1. Nb2RuCo3 intermetallic in P63/mmc, no. 194, (10-10) facet, t_film = 12.4 Å: HSE06 hybrid DFT (remark: doubtful) work function 4.0 eV
2. Y5ScNi2Zn4 in C2/m: MACE-MPA-0 (machine-learned potential) bulk modulus 65 GPa